Si–Si bond rupture in aqueous medium with H2F3⁻ as the etching species (silicon represented by the cluster SiH(SiH3)2–SiH3), 3 further explicit waters, etchant at 1 mol/L, an alternative to the lowest path found, direct path with no adduct | ωB97M-V/SMD//B3LYP-D4 (remark: this method missed its lab check) | Gibbs free energy of activation ΔG‡ at 25 °C for the greatest climb from the reactants or any previously reached minimum 114.6 kJ/mol